Calculated properties

Task: estimate the PBEsol ΔSCF on r²SCAN+rVV10 geometries result for a surface Al atom (bonded to 5 O; 1.5 Å below the adsorbate-free surface's top heavy atom) beside intact adsorbed SiHCl3 on bare α-Al2O3(0001) (coverage 0.73 per nm²) (remark: its lab check passed, but had no case like this; its calibration, in a metal, may not carry over; at best metastable, as a reacted form is lower; a bond of the surface opens).
Answer: Al 2p3/2 BE (vs. E_vac of the adsorbate-free surface, one-point calibration to experiment) 78.71 eV